Simulation summary

aqueous half-reaction [Cu(CH4N2S)(H2O)5]²⁺ + e⁻ ⇌ [Cu(CH4N2S)(H2O)3]⁺ + 2 H2O, ligand, in any protonation state: thiourea by r2SCAN-D4/SMD//B3LYP-D4 with no outer waters and a literature proton hydration energy (remark: the same calculation in ωB97M-V/SMD missed its lab check; the method's mean absolute error on like measurements is 0.26 V; a structure keeps a stray imaginary mode) => E° vs SHE 0.64 V
aqueous half-reaction [CrCl2(H2O)4]⁺ + e⁻ ⇌ [CrCl2(H2O)3] + H2O by ωB97M-V/C-PCM//B3LYP-D4 with no outer waters and a literature proton hydration energy (remark: the same calculation in ωB97M-V/SMD missed its lab check) => E° vs SHE 0.38 V
aqueous half-reaction [RuO2F2(H2O)] + H2O + 2 H⁺ + 2 e⁻ ⇌ [RuF2(OH)2(H2O)2] by ωB97M-V/C-PCM//B3LYP-D4 with no outer waters (remark: the same calculation in ωB97M-V/SMD missed its lab check) => E° vs SHE 1.49 V
aqueous half-reaction [Cu(H2PO4)(H2O)5]⁺ + e⁻ ⇌ [Cu(H2PO4)(H2O)3] + 2 H2O, ligand, in any protonation state: phosphate by LC-ωPBE-D3(BJ)/SMD//B3LYP-D4 with no outer waters and a literature proton hydration energy (remark: the same calculation in ωB97M-V/SMD missed its lab check; the method's mean absolute error on like measurements is 0.44 V) => E° vs SHE 0.55 V
the aqueous half-reaction [MoO3F(OH)]²⁻ + H2O + e⁻ ⇌ [MoO2F(OH)3]³⁻ by ωB97M-V/C-PCM//B3LYP-D4 with no outer waters and a literature proton hydration energy (remark: the same calculation in ωB97M-V/SMD missed its lab check) => E° vs SHE -2.10 V
aqueous half-reaction [WO(OH)4(H2O)]⁻ + H⁺ + e⁻ ⇌ [W(OH)5(H2O)]⁻ by r2SCAN-D4/SMD//B3LYP-D4 with no outer waters (remark: the same calculation in ωB97M-V/SMD missed its lab check; the method's mean absolute error on like measurements is 0.26 V) => E° vs SHE -1.51 V
the aqueous half-reaction [Sb(OH)4(H2O)2]⁺ + 2 H⁺ + 2 e⁻ ⇌ [Sb(OH)2(H2O)2]⁺ + 2 H2O by ωB97M-V/SMD//B3LYP-D4 with no outer waters (remark: this method missed its lab check; the method's mean absolute error on like measurements is 0.49 V) => E° vs SHE 0.86 V
aqueous half-reaction [CeO(H2O)6]²⁺ + 2 H2O + H⁺ + e⁻ ⇌ [Ce(OH)(H2O)8]²⁺ by PBE0-D3(BJ)/SMD//B3LYP-D4 with 12 explicit outer waters (remark: the method's mean absolute error on like measurements is 0.19 V) => E° vs SHE 1.47 V
aqueous half-reaction [RuOF3(OH)(H2O)] + 2 H⁺ + 2 e⁻ ⇌ [RuF3(OH)(H2O)2] by ωB97M-V/C-PCM//B3LYP-D4 with no outer waters (remark: the same calculation in ωB97M-V/SMD missed its lab check) => E° vs SHE 1.75 V
aqueous half-reaction [VO3Cl]²⁻ + H2O + H⁺ + e⁻ ⇌ [VOCl(OH)3]²⁻ by ωB97M-V/SMD//B3LYP-D4 with no outer waters (remark: this method missed its lab check; the method's mean absolute error on like measurements is 0.49 V) => E° vs SHE 0.63 V
aqueous one-electron redox couple [V(OH)₂(H₂O)₄]⁺, H⁺/[V(OH)(H₂O)₅]⁺ by r2SCAN-D4/SMD//B3LYP-D4 with 12 explicit outer waters (remark: the method's mean absolute error on like measurements is 0.30 V) => E° vs SHE -0.59 V
the aqueous half-reaction [MoF3(OH)2(H2O)]⁻ + H⁺ + e⁻ ⇌ [MoF3(OH)(H2O)2]⁻ by PBE0-D3(BJ)/SMD//B3LYP-D4 with no outer waters (remark: the same calculation in ωB97M-V/SMD missed its lab check; the method's mean absolute error on like measurements is 0.38 V) => E° vs SHE -0.47 V
aqueous one-electron redox couple [Mn(OH)₂(H₂O)₄]⁺, H⁺/[Mn(OH)(H₂O)₅]⁺ by PBE0-D3(BJ)/SMD//B3LYP-D4 with 12 explicit outer waters (remark: the method's mean absolute error on like measurements is 0.19 V) => E° vs SHE 1.13 V
the aqueous half-reaction [CrF2(H2O)4]⁺ + e⁻ ⇌ [CrF2(H2O)3] + H2O by ωB97M-V/SMD//B3LYP-D4 with 12 explicit outer waters (remark: the method's mean absolute error on like measurements is 0.19 V) => E° vs SHE -0.58 V
aqueous one-electron redox couple [Ti(OH)₃(H₂O)₃]⁺, H⁺/[Ti(OH)₂(H₂O)₄]⁺ by PBE0-D3(BJ)/SMD//B3LYP-D4 with 12 explicit outer waters (remark: the method's mean absolute error on like measurements is 0.19 V) => E° vs SHE -0.06 V
aqueous half-reaction [VCl(H2O)5]²⁺ + e⁻ ⇌ [VCl(H2O)5]⁺ by LC-ωPBE-D3(BJ)/SMD//B3LYP-D4 with no outer waters and a literature proton hydration energy (remark: the same calculation in ωB97M-V/SMD missed its lab check; the method's mean absolute error on like measurements is 0.44 V) => E° vs SHE 0.40 V
the aqueous half-reaction [Fe(OH)(H2O)5]²⁺ + e⁻ ⇌ [Fe(OH)(H2O)5]⁺ by r2SCAN-D4/SMD//B3LYP-D4 with no outer waters and a literature proton hydration energy (remark: the same calculation in ωB97M-V/SMD missed its lab check; the method's mean absolute error on like measurements is 0.26 V) => E° vs SHE 0.27 V
aqueous half-reaction [V(OH)(H2O)5]²⁺ + H⁺ + e⁻ ⇌ [V(H2O)6]²⁺ by ωB97M-V/SMD//B3LYP-D4 with no outer waters (remark: this method missed its lab check; the method's mean absolute error on like measurements is 0.49 V) => E° vs SHE 0.30 V
aqueous half-reaction [MnF(H2O)5]²⁺ + e⁻ ⇌ [MnF(H2O)5]⁺ by ωB97M-V/C-PCM//B3LYP-D4 with no outer waters and a literature proton hydration energy (remark: the same calculation in ωB97M-V/SMD missed its lab check) => E° vs SHE 2.10 V
aqueous half-reaction [Fe(CN)3(H2O)3] + e⁻ ⇌ [Fe(CN)3(H2O)3]⁻, ligand, in any protonation state: cyanide by PBE0-D3(BJ)/SMD//B3LYP-D4 with 12 explicit outer waters (remark: the method's mean absolute error on like measurements is 0.19 V; a species may have a lower form) => E° vs SHE 0.68 V
aqueous half-reaction [Ni(OH)(H2O)5]²⁺ + H⁺ + e⁻ ⇌ [Ni(H2O)6]²⁺ by PBE0-D3(BJ)/SMD//B3LYP-D4 with 12 explicit outer waters (remark: the method's mean absolute error on like measurements is 0.19 V; a ligand is largely a radical, so the oxidation state is only formal) => E° vs SHE 2.58 V
the aqueous half-reaction [MoOF2(OH)2]⁻ + H2O + e⁻ ⇌ [MoF2(OH)4]²⁻ by PBE0-D3(BJ)/SMD//B3LYP-D4 with 12 explicit outer waters (remark: the method's mean absolute error on like measurements is 0.19 V) => E° vs SHE -0.76 V
aqueous half-reaction [FeF(H2O)5]²⁺ + e⁻ ⇌ [FeF(H2O)5]⁺ by PBE0-D3(BJ)/SMD//B3LYP-D4 with 12 explicit outer waters (remark: the method's mean absolute error on like measurements is 0.19 V) => E° vs SHE 0.94 V
the aqueous half-reaction [CoF(H2O)5]²⁺ + e⁻ ⇌ [CoF(H2O)5]⁺ by r2SCAN-D4/SMD//B3LYP-D4 with no outer waters and a literature proton hydration energy (remark: the same calculation in ωB97M-V/SMD missed its lab check; the method's mean absolute error on like measurements is 0.26 V) => E° vs SHE 1.52 V